{"compound": "rhombohedral GaZr₂C", "space_group": "R3m, #160", "method": "GGA-PBEsol", "resistivity times mean free path, ρλ (mean over directions) [10⁻¹⁶ Ω m²]": 18.10, "resistivity times mean free path, ρλ (in the basal plane) [10⁻¹⁶ Ω m²]": 13.49, "resistivity times mean free path, ρλ (along c) [10⁻¹⁶ Ω m²]": 57.25, "Poisson's ratio (Hill average)": 0.232, "longitudinal speed of sound in a polycrystal [km/s]": 6.164, "transverse speed of sound in a polycrystal [km/s]": 3.640}
{"compound": "hexagonal RuMoGe", "space_group": "P6̄m2, #187", "method": "GGA-PBEsol", "resistivity times mean free path, ρλ (mean over directions) [10⁻¹⁶ Ω m²]": 13.45, "resistivity times mean free path, ρλ (in the basal plane) [10⁻¹⁶ Ω m²]": 12.67, "resistivity times mean free path, ρλ (along c) [10⁻¹⁶ Ω m²]": 15.32, "Poisson's ratio (Hill average)": 0.324, "longitudinal speed of sound in a polycrystal [km/s]": 6.121, "transverse speed of sound in a polycrystal [km/s]": 3.124}
{"compound": "tetragonal Ag₂AuSc", "space_group": "P4mm, #99", "method": "GGA-PBEsol", "resistivity times mean free path, ρλ (mean over directions) [10⁻¹⁶ Ω m²]": 12.78, "resistivity times mean free path, ρλ (in the basal plane) [10⁻¹⁶ Ω m²]": 15.54, "resistivity times mean free path, ρλ (along c) [10⁻¹⁶ Ω m²]": 9.427, "Poisson's ratio (Hill average)": 0.358}
{"compound": "tetragonal Ni₂RuMo", "space_group": "I4̄m2, #119", "method": "GGA-PBEsol", "resistivity times mean free path, ρλ (mean over directions) [10⁻¹⁶ Ω m²]": 9.290, "resistivity times mean free path, ρλ (in the basal plane) [10⁻¹⁶ Ω m²]": 10.28, "resistivity times mean free path, ρλ (along c) [10⁻¹⁶ Ω m²]": 7.793, "Poisson's ratio (Hill average)": 0.323, "longitudinal speed of sound in a polycrystal [km/s]": 6.370, "transverse speed of sound in a polycrystal [km/s]": 3.260}
{"compound": "ZrPd2Zn", "space_group": "I4/mmm", "method": "GGA-PBEsol", "resistivity times mean free path, ρλ (mean over directions) [10⁻¹⁶ Ω m²]": 33.84, "resistivity times mean free path, ρλ (in the basal plane) [10⁻¹⁶ Ω m²]": 36.64, "resistivity times mean free path, ρλ (along c) [10⁻¹⁶ Ω m²]": 29.34, "Poisson's ratio (Hill average)": 0.373}
{"compound": "tetragonal GaAg₂Sc", "space_group": "P4/mmm, #123", "method": "GGA-PBEsol", "resistivity times mean free path, ρλ (mean over directions) [10⁻¹⁶ Ω m²]": 13.83, "resistivity times mean free path, ρλ (in the basal plane) [10⁻¹⁶ Ω m²]": 11.94, "resistivity times mean free path, ρλ (along c) [10⁻¹⁶ Ω m²]": 20.22, "Poisson's ratio (Hill average)": 0.416}
{"compound": "tetragonal GaY₂La", "space_group": "P4/mmm, #123", "method": "GGA-PBEsol", "resistivity times mean free path, ρλ (mean over directions) [10⁻¹⁶ Ω m²]": 14.30, "resistivity times mean free path, ρλ (in the basal plane) [10⁻¹⁶ Ω m²]": 13.25, "resistivity times mean free path, ρλ (along c) [10⁻¹⁶ Ω m²]": 17.00, "Poisson's ratio (Hill average)": 0.224, "longitudinal speed of sound in a polycrystal [km/s]": 3.730, "transverse speed of sound in a polycrystal [km/s]": 2.225}
{"compound": "Mo2PtRh", "space_group": "P4/mmm", "method": "GGA-PBEsol", "resistivity times mean free path, ρλ (mean over directions) [10⁻¹⁶ Ω m²]": 7.676, "resistivity times mean free path, ρλ (in the basal plane) [10⁻¹⁶ Ω m²]": 6.740, "resistivity times mean free path, ρλ (along c) [10⁻¹⁶ Ω m²]": 10.63, "Poisson's ratio (Hill average)": 0.265, "longitudinal speed of sound in a polycrystal [km/s]": 6.140, "transverse speed of sound in a polycrystal [km/s]": 3.470}